DFT results

Calculations on Mn2SeS in P-6m2 with PBE, unrelaxed yield a mean altermagnetic splitting in PBE of 0.210 eV, a largest altermagnetic splitting in PBE of 0.91 eV and a largest site moment in PBE of 4.03 μB.